PBE gives Ti4ReGa3 intermetallic [I4/mcm] an average volume per atom of 15.9 Å3/atom.
a calculation of effective masses (r2SCAN on HSE06's structure, without spin-orbit coupling) gives Cd3SiO5 [P-43m] an average hole effective mass of 1.53 m0, a conduction-band density of states effective mass of 0.24 m0, a minimum directional electron effective mass of 0.24 m0, a maximum directional electron effective mass of 0.24 m0, a hole DOS mass of 5.02 m0 and a m_h* along the lightest direction of 1.53 m0.
r2SCAN predicts that NaH2S(SeH) [Cc] has a pressure dependence of the mean index of refraction d⟨n⟩/dP of 46.69 10⁻³ per GPa, a maximum M_2 (longitudinal acoustic mode) of 77.8 10⁻¹⁵ s³/kg and a Brillouin figure (n⁷p²/ρv)_max of 749.1 10⁻⁹ m² s/kg.
r2SCAN+rVV10 gives ZnGa2SiAs4 [P-42m] an E_form of -0.33 eV per atom.
the Bethe-Salpeter equation (on r2SCAN's bands) predicts that CdZr(BO3)2 [R-3] (gap: G0W0) has a lowest singlet exciton binding energy from the Bethe–Salpeter equation of 1.049 eV, an E(first bright exciton) − E(S_1) of 0.000 meV, an offset above S_1 of the lowest singlet exciton that is not optically dark of 0.000 meV, a total oscillator strength of the lowest bright exciton of 0.48 per nm³, an oscillator strength of the first bright exciton along its strongest polarization direction of 1.4 per nm³ and an E(S_1) − E(T_1) of 184.5 meV.
r2SCAN gives LaPdPb intermetallic [P-62m] a mass per unit volume of 10.00 g/cm3, an E_hull (compound itself excluded from the hull) of -59 meV/atom, an atomization energy per atom of 4.48 eV per atom and a density of states at the Fermi level of 0.31 per eV per atom.
the Bethe-Salpeter equation (on r2SCAN's bands) predicts that Zn2SiH2F6 [Cmce] has a lowest singlet exciton binding energy from the Bethe–Salpeter equation of 2.105 eV, an E(first bright exciton) − E(S_1) of 0.000 meV, an offset above S_1 of the lowest singlet exciton that is not optically dark of 0.000 meV, a total oscillator strength of the lowest bright exciton of 5.47 per nm³, an oscillator strength of the first bright exciton along its strongest polarization direction of 16.4 per nm³ and an E(S_1) − E(T_1) of 548.3 meV.
LDA predicts that the thallium lead antimonide TlPbSb [P-6m2] has an E_form of 0.01 eV per atom.